First-principles data

HSE06 ΔSCF on r2SCAN+rVV10 geometries gives an F atom (in C2F4; bonded to C; one of 4 alike) of reacted C2F4 (turned into C2HF4O (with OH from the slab, on Si)) on α-cristobalite SiO2(101) with 4.9 single silanols per nm² (coverage 0.61 per nm²) (remark: its lab check passed, but had no case like this; other products may be lower) a core-level F 1s binding energy (from the vacuum level of the adsorbate-free surface, calibrated to one measured line) of 692.70 eV.
r2SCAN+rVV10 predicts that the reaction Hf(NMe2)4 → C8H23HfN4* + H* (by C-H scission; Hf(NMe2)4 = tetrakis(dimethylamido)hafnium) at a full inhibitor layer of butylphosphonic acid (bound by BuPO3H2 → PC4H10O3* + ½ H2; 5.4 per nm²), less one molecule per cell, on clean Cu(111) (surface cell area 1.48 nm²) (remark: not checked against measurements; a surface atom is drawn up, over an unknown barrier; from a constrained structure, not a true saddle; the inhibitors move aside, over an unknown barrier; the reference layer relaxed to a lower form) has a transition-state energy (relative to the separated reactants) of 2.71 eV and an activation barrier (from the adsorbed state) of 3.26 eV.
harmonic transition-state theory on rev-vdW-DF2 gives the decomposition of surface-bound PF$_2$O to surface-bound PF$_2$ and oxygen adatom on Pt(111) (remark: this method missed its lab check on barriers) a log10 of the forward rate constant in s⁻¹ (200 °C) of -8.8, a log10 of the forward rate constant in s⁻¹ (300 °C) of -5.0, a log10 of the forward rate constant in s⁻¹ (400 °C) of -2.4 and a log10 of the backward rate constant in s⁻¹ (300 °C, per site at unit coverages) of 1.9.
harmonic transition-state theory on rev-vdW-DF2 predicts that the reaction Ti(N(CH3)2)2Cl* → Ti(N(CH3)2)Cl* + N(CH3)2* on Al-terminated Al3Ti(110) (remark: this method missed its lab check on barriers; the program warned about an electronic state) has a log10 of the backward rate constant in s⁻¹ (300 °C, per site at unit coverages) of 5.7.
DFT-PBEsol gives nitrogen in an interstitial position in metallic rhodium [Fm$\bar{3}$m, #225] (remark: not checked against measurements) a formation energy relative to that of N's most stable site of 0.00 eV.
r2SCAN+rVV10 gives the reaction O-InMe2* + H2O → O-InMe(OH)* + CH4 (co-reactant's ligand exchange; following O-H* + InMe3 → O-InMe2* + CH4; the grafted In is bonded to one O and one OH of the surface) on hydroxylated rutile SnO2(110), with 4.7 terminal OH and 4.7 bridging OH per nm² (1.29 nm² cell) (remark: sensitive to the slab's thickness) a Bader charge of the reacting In atom at the transition state of 1.64 e and a Bader charge of the reacting C atom at the transition state of -0.47 e.
ωB97M-V//ωB97X-D3(BJ) gives the gas-phase dissociation CH2=CHCN⁺ → CHCHCN + H⁺ (parent molecule: acrylonitrile) (remark: not checked against measurements) a dissociation energy at 0 K of 7.68 eV.
r2SCAN+rVV10 gives the reaction Si-OH + HF → Si-F + H2O of one molecule with one Si-OH bond in Si$_{36}$O$_{75}$H$_6$ model of amorphous SiO$_2$ with a 1:6 OH-to-Si ratio (at one 1.61 Å bond picked as typical, with the attacked Si bonded to 4 O, and the leaving O to 1 H and 1 Si at an angle of 127° to the bond, at the transition state) (remark: the glass is a bond-switching model; the highest of 2 saddles) a Bader charge of the attacked Si of 3.27 e, a Bader charge of the leaving O of -1.43 e, a Bader charge of the molecule's F of -0.81 e and a Bader charge of the transferred H of 0.69 e.
ωB97M-V/SMD//B3LYP-D4 with 12 explicit outer waters predicts that the aqueous half-reaction [Cu(C2H3N)(H2O)4]²⁺ + e⁻ ⇌ [Cu(C2H3N)(H2O)3]⁺ + H2O (ligand, in any protonation state: acetonitrile) (remark: the method's mean absolute error on like measurements is 0.19 V) has a standard reduction potential vs SHE of 0.38 V.
r2SCAN+rVV10 gives the reaction Si-O + H2O → Si-OH + H-O of one molecule with one Si-O bond in Y$_2$Si$_2$O$_7$ in the amorphous state (typical-bond average, N = 3) (remark: this method missed its lab check on reaction energies; a learned potential made the glass; the search is unsure in glasses with a metal; many such bonds gave no path; at some sites the attacked bond doesn't fully break) a reaction energy (from the free gas and the empty glass, negative if favourable) of 0.65 eV.
r2SCAN+rVV10//rev-vdW-DF2 predicts that scission of surface-bound CCHCH(O)CHCCC into surface-bound CCHCH(O)CHCC and a carbon adatom on Ru(10$\bar{1}$1) (remark: the same calculation in rev-vdW-DF2 missed its lab check) has an activation barrier from the adsorbed reactant of 1.39 eV.
r2SCAN + T-matrix and Boltzmann transport gives a zirconium atom occupying a gallium lattice site in β-gallia (Ga_oct site, charge state +1, n$_{def}$ = 1 × 10²⁰ cm⁻³, scattering by free carriers not included, isotropic average) (remark: this method missed its lab check on dopants that give free carriers) a lattice thermal conductivity at 300 K (with only the defect's mass change) of 18.5 W/(m K).
r2SCAN+rVV10 gives a (001)-oriented rock-salt MgO/BeO superlattice (4 and 2 cation planes in turn, stress-free, space group Pmn21) (remark: not checked against measurements; the rock-salt cell is probably only metastable) a share of O in the valence band edge of 0.97, a share of O in the conduction band edge of 0.53, a share of Mg in the conduction band edge of 0.41 and a share of Be in the conduction band edge of 0.06.
scalar-relativistic LDA gives the isolated neutral He–Te diatomic system (lowest-lying state found, measured from the free-atom dissociation limit) (remark: not checked against measurements) an interaction energy (0.8 Å apart) of 56.19 eV, an interaction energy (0.9 Å apart) of 34.58 eV, an interaction energy (1 Å apart) of 21.28 eV, an interaction energy (1.1 Å apart) of 13.12 eV, an interaction energy (1.2 Å apart) of 8.142 eV and an interaction energy (1.3 Å apart) of 5.114 eV.
HISS gives an O vacancy with added Cl near the interface of amorphous SiO2 on amorphous InGaZnO4 (model 2) (5.7 Å into the amorphous SiO2 from interface 1) (remark: one site in one model; not checked against measurements) a passivation reaction energy (negative if exothermic) exchanging atoms with Cl2 molecules (Fermi level at mid-gap of amorphous InGaZnO4) of -1.42 eV and a passivation reaction energy (negative if exothermic) from HCl, releasing 1/2 H2 (Fermi level at mid-gap of amorphous InGaZnO4) of -0.40 eV.
r2SCAN+rVV10 predicts that a Pca2_1 Hf$_{0.5}$Zr$_{0.5}$O$_2$ (100) slab in vacuum (6 cation layers) (polar c axis, layer-by-layer Hf/Zr ordering, 1 adsorbed NH$_3$ per face per 26 Å² surface unit cell) (remark: not checked against measurements; sensitive to the arrangement of H) has a vacuum level at the polarization's positive face minus that at its negative face of -0.23 eV and a change in ionisation energy from the bare film (from the bulk band edge, mean of both faces) of -1.18 eV.
r2SCAN-D4//ωB97X-D3(BJ) gives gaseous ReO2F (name: fluorodioxorhenium) (remark: not checked against measurements) a vertical ionization energy of 10.11 eV, an adiabatic ionization energy of 9.93 eV, a vertical electron affinity of 1.78 eV, an adiabatic electron affinity of 2.12 eV and an anion vertical detachment energy of 2.37 eV.
r2SCAN+rVV10//rev-vdW-DF2 gives the reaction Ni(tmeda)(C2H5)Cl* + H* → Ni(tmeda)Cl* + C2H6* on Al/Ni-terminated NiAl(110) (tmeda: tetramethylethylenediamine) (remark: the same calculation in rev-vdW-DF2 missed its lab check; further bonds break past the saddle) an activation barrier from the separately adsorbed reactants of 0.74 eV.
PBEsol on r2SCAN geometries predicts that O on N's site (in the electrode's outer plane; nearest its centre are O at 0.0 Å, Ti at 2.1 Å and Ti at 2.2 Å) in a stack of TiN(001)/a-HfO$_2$/TiN(001) MIM structure with 5.2 added oxygen atoms per nm² (remark: atoms' shifts narrowly missed their lab check; one small model of the interface; the stack has a lower, rebuilt form) has an initial-state N 1s binding-energy shift caused by the defect (mean over 4 atoms 2.9 Å from the defect's centre) of 0.04 eV, an initial-state O 1s binding-energy shift caused by the defect (one atom 2.9 Å from the defect's centre) of 0.03 eV, an initial-state Hf 4f binding-energy shift caused by the defect (one atom 2.9 Å from the defect's centre) of 0.04 eV and an initial-state N 1s binding-energy shift caused by the defect (mean over 2 atoms 3.0 Å from the defect's centre) of 0.01 eV.
ωB97X-D3(BJ) predicts that gaseous TaCl4⁻ (triplet, anion of: tantalum tetrachloride) (remark: a ground state's spin is unsure) has a zero-point energy of 0.101 eV, a lowest harmonic wavenumber of 19 cm-1 and a highest harmonic wavenumber of 339 cm-1.
RPBE//rev-vdW-DF2 gives SiCl$_2$N(CH$_3$)$_2$* → N(CH$_3$)$_2$* + SiCl$_2$* on Si-terminated IrSi(011) (b < a < c) (remark: not checked against measurements) a reaction energy (each species adsorbed separately) of -0.06 eV.
PBE0-D3(BJ)//ωB97X-D3(BJ) predicts that the gas-phase dissociative electron attachment e⁻ + YCl2(NHMe) → YCl2 + NHMe⁻ (remark: not checked against measurements) has a thermochemical threshold energy at 0 K of 3.61 eV.
DFT-PBEsol predicts that the (50$\bar{5}$2) twin grain boundary in WC-structure TaN (remark: not checked against measurements; a lower structure may exist) has a grain boundary energy of 2.853 J/m².
PBEsol (partly with r2SCAN force constants) + T-matrix and Boltzmann transport predicts that Hf on Ge's site in diamond-cubic Ge [Fd-3m] (neutral, Hf relaxed off the site, like an interstitial beside a vacancy, 1e20 defects/cm³) (remark: the same calculation in r2SCAN missed its lab check; rough, as its electronic state depends on the k-points; the host's gap nearly or wholly closes in this functional; rough, as an atom is too loosely held to be harmonic; sensitive to a small gap between the defect's levels) has a reduction of the lattice thermal conductivity at 300 K of 79 % and an added thermal resistivity at 300 K of 77 m K/kW.
DFT-r2SCAN predicts that an O atom (neighbours Zn at 1.90 Å (which has 3 O), Ga at 1.93 Å (5 O), In at 2.16 Å (4 O); 2.15 Å from the defect) at an O vacancy (charge +2; the missing O was bonded to 1 In and 3 Zn; nearest metals In at 1.6 Å, Zn at 2.5 Å, Zn at 2.5 Å, Zn at 2.7 Å and Ga at 3.0 Å) in a-InGaZnO (In:Ga:Zn = 1:1:4) (remark: such values missed their lab check; a learned potential made the glass) has a quadrupole coupling C_Q of ¹⁷O of 5.76 MHz and a field-gradient asymmetry η of 0.65.
r2SCAN+rVV10 gives wurtzite ZnO with Mg on 50% of the cation sites ((0001) film at 0% biaxial strain, one quasi-random Zn24Mg24O48 cell) a volume per cation site of 23.44 Å³, a c/a ratio of 1.581, a mean internal parameter u of 0.3853 and a mean in-plane stress (positive if tensile) of 0.0 GPa.
PBE0-D3(BJ)//ωB97X-D3(BJ) gives the C$_2$H + H⁺ + 2e⁻ channel in the electron ionization of gas-phase C$_2$H$_2$ (parent molecule: acetylene) a thermochemical threshold energy at 0 K of 19.27 eV.
ωB97M-V//ωB97X-D3(BJ) predicts that the gas-phase oxidative addition Ru(C2H5)Cp(CO) + CH3OH → RuH(C2H5)(CH3O)Cp(CO) (remark: this method missed its lab check on activation energies) has an activation enthalpy at 298 K (from separated reactants, singlet path) of 94.4 kJ/mol.
r2SCAN-D4//ωB97X-D3(BJ) predicts that the gas-phase dissociative electron attachment e⁻ + Mo(NtBu)Br → Mo(NtBu)⁻ + Br (remark: not checked against measurements) has a thermochemical threshold energy at 0 K of 3.85 eV.
binary-encounter-Bethe (BEB) theory on Hartree-Fock orbitals with an ωB97M-V threshold predicts that gaseous CoO(OH) (name: hydroxooxocobalt) (remark: not checked against measurements; its ionization threshold is unsure; Hartree-Fock's electronic state may differ from DFT's) has a total electron-impact ionization cross section at 100 eV of 5.92 Å², a total electron-impact ionization cross section at 200 eV of 5.41 Å², a total electron-impact ionization cross section at 500 eV of 3.64 Å² and a total electron-impact ionization cross section at 1000 eV of 2.35 Å².
DFT-r2SCAN predicts that a Zn atom (neighbours O at 1.95, 1.99, 2.04 and 2.09 Å; nearest metal Zn at 2.80 Å; 2.08 Å from the defect) at an O vacancy (charge +1; the missing O was bonded to 2 In and 1 Zn; nearest metals In at 2.0 Å, Zn at 2.1 Å, In at 2.2 Å, In at 3.1 Å and In at 3.3 Å) in In-Zn-O in the amorphous phase (In:Zn at. ratio 1:1) (remark: not checked against measurements; a learned potential made the glass; it may ionize in a larger cell; the isotropic part lacks core polarization; this form is never the stable one in HSE06) has an isotropic ⁶⁷Zn hyperfine coupling of 16.3 MHz, a principal ⁶⁷Zn hyperfine value (smallest in size) of 13.9 MHz, a principal ⁶⁷Zn hyperfine value (middle in size) of 14.5 MHz and a principal ⁶⁷Zn hyperfine value (largest in size) of 20.4 MHz.
r2SCAN+rVV10 with PBEsol's Born charges and ε∞ gives TiO$_2$ anatase ((001) film strained 50% of the way to the lattice of SrRuO3, space group I41/amd, the ideal anatase cell's axes a ≤ b, single domain at 0 K and fixed strain) (remark: this method missed its lab check) a permittivity between fields of ±1 MV/cm (normal to the film) of 26.8, a polarization induced by 1 MV/cm (normal to the film) of 2.29 μC/cm² and an energy density stored at 1 MV/cm (normal to the film) of 1.15 J/cm³.